formula & symmetry & system & functional & remark & top zone-centre optical mode [cm-1] \\
\hline
Cs2K2OIBr & I4mm & - & r2SCAN+D3(BJ)-ATM & without LO-TO splitting & 260 \\
SnZr$_2$S$_2$Se$_4$ & C2 & lattice parameters set to SnPt$_2$S$_2$Se$_4$ values & r2SCAN+D3(BJ) & without LO-TO splitting & 320 \\
Ta$_2$WN$_3$ & P$\bar{6}$2c & - & DFT (r2SCAN) & without LO-TO splitting & 684 \\
As2SSe2 & R-3m & +3% biaxial strain in the (0001) plane & rVV10 & without LO-TO splitting & 231 \\
La3In2Ga & P-3m1 & -1.5% uniaxial strain along [11-20] & DFT (r2SCAN) & without LO-TO splitting & 142 \\
L12 Pd$_3$Sn & Pm$\bar{3}$m & biaxially strained by +3.6% in the (001) plane & DFT (PBEsol) & without LO-TO splitting & 204 \\
Au2AgZn & P4/mmm & - & PET-OMat-S (machine-learned potential) & without LO-TO splitting & 160 \\
BaLiSn & P6$_3$/mmc & - & DFT (r2SCAN) & doubtful: it relaxed to a cell whose proportions differ from the given one's by over 8%; without LO-TO splitting & 274 \\
SrAg5 & F-43m & at 0.5 GPa & DFT (PBEsol) & without LO-TO splitting & 233 \\
Nb$_2$Pt$_3$ & Immm & - & DFT (PBEsol) & without LO-TO splitting & 220 \\
Ge$_2$Sn$_4$Se$_5$Te & P3m1 & biaxially strained by -1.5% in the (11$\bar{2}$0) plane & N12 & without LO-TO splitting & 174 \\
CdZn$_4$O$_5$ & I$\bar{4}$m2 & - & MACE-MPA-0 (machine-learned potential) & without LO-TO splitting & 505 \\